Calculated properties

TlBa2F8 [Imm2, No. 44] | DFT (r2SCAN) | net spin moment μ_S from a spin-orbit calculation: 1.00 μB per formula unit
Sc6TaO12 [R-3, No. 148] | DFT (r2SCAN) | net spin moment μ_S from a spin-orbit calculation: 0.99 μB per formula unit
Ba5Pt2In [I4/mcm, No. 140] | DFT (r2SCAN) | net spin moment μ_S from a spin-orbit calculation: 0.40 μB per formula unit
NaHg3F8 [Pm-3m] | DFT (r2SCAN) | net spin moment μ_S from a spin-orbit calculation: 0.45 μB per formula unit
AgSnSiSe4 [I-4, No. 82] | r²SCAN+rVV10 | net spin moment μ_S from a spin-orbit calculation: 0.70 μB per formula unit
MgPd14Au [Amm2] | DFT (r2SCAN) | net spin moment μ_S from a spin-orbit calculation: 3.69 μB per formula unit
Cs3HfF8 [I-42m, No. 121] | DFT (r2SCAN) | net spin moment μ_S from a spin-orbit calculation: 1.00 μB per formula unit
BaBi7Ti6O24 [P1, No. 1] | DFT (r2SCAN) | net spin moment μ_S from a spin-orbit calculation: 1.00 μB per formula unit